Calculated properties

[HSE06 hybrid DFT] GaAlO3 [P21/m, #11]: volumetric mass density = 4.511 g/cm3, average nearest-neighbor distance ⟨d_NN⟩ = 1.817 angstrom, length of lattice vector a = 4.977 angstrom, lattice parameter b = 3.048 angstrom, c-axis length = 7.304 angstrom, angle between the a and c axes of the conventional cell = 106.0 deg
[r2SCAN meta-GGA] germanium(IV) selenide [P63mc, #186], (0001)-plane biaxial strain: -1.5%: calculated band-gap energy = 0.00 eV; vs experiment: unstrained GeSe2 (amorphous): optical gap = 2.25 eV
[MS-B86bl] AlNiP [P63/mmc, #194]: calculated band-gap energy = 0.00 eV
[OFR2] SrMg2PtCd [I4mm, #107], at the lattice parameters of SrMg2PtIn: DOS near E_F (about ±0.2 eV) = 0.494 states/eV per atom